transition-state theory with Eckart tunneling on ωB97M-V//ωB97X-D3(BJ) predicts that the gas-phase oxidative addition WCp2 + Cl2 → WCp2Cl2 (remark: this method missed its lab check on rates; needs a change of spin, so may be far slower; overstated, as the saddle lies below the reactants; may be far slower at low pressure; strong spin-orbit coupling is left out) has a log10 of the high-pressure-limit rate constant (cm³ molecule⁻¹ s⁻¹) for the triplet pathway at 100 °C of -11.3, a log10 of the high-pressure-limit rate constant (cm³ molecule⁻¹ s⁻¹) for the triplet pathway at 200 °C of -11.5, a log10 of the high-pressure-limit rate constant (cm³ molecule⁻¹ s⁻¹) for the triplet pathway at 300 °C of -11.7 and a log10 of the high-pressure-limit rate constant (cm³ molecule⁻¹ s⁻¹) for the triplet pathway at 400 °C of -11.8. DD-r2SCAN predicts that Au substituting for Ga (Au_Ga) in zinc-blende gallium arsenide (F4̄3m, no. 216) (overall spin moment 3 μB when the defect charge is +1, 2 μB when it is 0) (remark: the spin is unsure; such values missed their lab check) has an Eem^vert (e⁻ capture, initial q = +1) of 1.21 eV and a vertical optical ionization energy, hole to the valence band, initial charge state +1 of 0.13 eV. r2SCAN+rVV10//rev-vdW-DF2 predicts that the reaction Si3H8* → SiH3SiH2* + SiH3* on Ni/Si-terminated NiSi(111) precovered with 1.9 (Cp) per nm² (1.54 nm² cell) (remark: the same calculation in rev-vdW-DF2 missed its lab check on clean surfaces' barriers; the clean surface's cell may differ in width) has a change in transition-state energy from the clean surface, with both energies relative to the gas of 0.33 eV. RPBE//rev-vdW-DF2 gives the reaction dmap* → CH3N(CH3)CH2C(CH3)O* + H* on Al/Ni-terminated NiAl(110) precovered with 6.4 O per nm² (0.94 nm² cell, dmap: 1-dimethylamino-2-propoxide) (remark: the surface itself rearranges; the layer rearranges into a higher form than its reference, and a lower one may exist; the barrier may be too high, as the path starts above the reactants' lowest state; the search may have missed a lower arrangement of the layer) a reverse barrier referenced to the products adsorbed separately of 0.27 eV.